Li₃H₃I₂ClBr₃ (Cm, No. 8)
functional: HSE06 hybrid DFT
computed E_g (direct): 5.231 eV